DFT results

r2SCAN+rVV10 predicts that ordered In0.75Al0.25P (space group P-43m) has a ΔEf of -0.44 eV atom⁻¹.
r2SCAN+rVV10 gives the (100) surface of Cd5OS4 (space group I-4m2) a semilocal electron affinity χ = E_vac − EC of 5.05 eV and a semilocal ionisation potential IP = E_vac − EV of 6.24 eV.
r2SCAN meta-GGA gives N_i in MgRuO4 (space group P2/c) (remark: may include the filling of a band) a binding energy (BE) of one additional N atom of -2.10 eV.
the study of adsorption in HSE06+D4 (starting from r2SCAN's structures) predicts that the W2N3 (111) surface (space group Cm) has a HSE06+D4 adsorption energy of oxygen of -1.16 eV.
r2SCAN+U predicts that Ca8ZnFe6SnSi16O48 (space group C2) (remark: the magnetic order is undecided) has a net magnetic moment μ of 0.10 μB/atom.
r2SCAN+rVV10 gives the Ag2CdSnTe4 (100) surface (space group I-4) (remark: perhaps lowered by a distortion) a surface energy of 0.47 J/m^2.
r2SCAN+rVV10 predicts that the Na2Ba2Mg15 (10-10) surface (space group R-3m) has a workfunction of 3.41 eV.
r2SCAN meta-GGA gives neutral Vac_Te in Ag2HgGeTe4 (space group I-4) a ΔM_tot per vacancy of 0.00 μB.